Formula; Space group; Functional; Result
Ni2GeF8; C2/m; r2SCAN+rVV10; "density 4.10 g/cm³; energy above competing phases 159 meV/atom; cohesive energy 4.23 eV/atom"
NbCoAl; Cmcm; DFT (r2SCAN); bulk modulus 173 GPa
B9C2N9; P3m1; DFT (r2SCAN); "density 3.50 g/cm³; energy above competing phases 112 meV/atom; cohesive energy 6.83 eV/atom"
SrCo2ThO6; P1; DFT (r2SCAN); volume 11.3 Å³/atom